Within BEEF-vdW, NiVF6 (R-3) (remark: not the ground state) is found to have a net magnetic moment μ of 0.38 μB per atom.

Experimentally, CoFe (Pm-3m) has a saturation moment per atom of 2.42 μB (ordered alloy). B2 CoFe (Pm-3m) was studied in HISS, where its net magnetic moment μ equals 2.50 μB per atom.

Within r2SCAN, Cr2O (P-3m1) (same cell size and shape as V2O) is found to have a net magnetic moment μ of 1.44 μB per atom.

AlCoIrZr (F-43m) was studied in BEEF-vdW, where its net magnetic moment μ equals 0.25 μB per atom.